compound	space group	system	theory	result
Ag$_{2}$In$_{2}$SF$_{6}$	Fd$\bar{3}$m, No. 227	-	DFT-r2SCAN	formation energy -2.02 eV per atom
BiOS	I4/mmm, No. 139	(112) surface	r²SCAN+rVV10	surface energy 0.65 J/m²
ordered Ba$_{0.5}$Sr$_{0.5}$O$_{2}$	P4/mmm, No. 123	-	DFT-HSE06	calculated least direct gap 4.17 eV; calculated band gap with spin-orbit coupling 4.16 eV
AgF$_{3}$	C2/c, No. 15	-	DFT-r2SCAN	density 4.82 g/cm³; energy above competing phases 6 meV/atom; cohesive energy 2.53 eV/atom
K$_{12}$(AsO$_{5}$)(AsO$_{4}$)$_{3}$	P1, No. 1	-	r²SCAN+rVV10	bulk modulus 33 GPa
Sc$_{4}$BiSb$_{3}$	Pm$\bar{3}$m, No. 221	-	r²SCAN+rVV10	bulk modulus 71 GPa
MoRh$_{2}$	Cmcm, No. 63	-	DFT-r2SCAN	magnetic moment 0.00 μB per atom
CuCr2O7	P21	-	r²SCAN+U+rVV10	shear modulus 17 GPa; Young's modulus 40 GPa
GdAl$_{23}$Si$_{6}$O$_{48}$	Pm, No. 6	-	DFT-r2SCAN	shear modulus 112 GPa; Young's modulus 283 GPa
Cu$_{2}$CdSiS$_{4}$	I$\bar{4}$2m, No. 121	P at the S position (PS)	the study of a defect in DD-RSH-CAM (with r²SCAN's lattice and size correction)	defect's donor level by DD-RSH-CAM, below the conduction-band bottom 2.80 eV; defect's acceptor level by DD-RSH-CAM, above the valence-band top 1.28 eV; defect's deepest level by DD-RSH-CAM, from the nearer band edge 1.28 eV
HgIn$_{2}$GeN$_{4}$	I$\bar{4}$2m, No. 121	-	r²SCAN+rVV10	volume 14.4 Å³ per atom
LiNiSn	Pmmn, No. 59	-	DFT-r2SCAN	density 6.90 g/cm³; energy above competing phases 79 meV/atom; cohesive energy 3.40 eV/atom; states at Fermi level 0.35 per eV per atom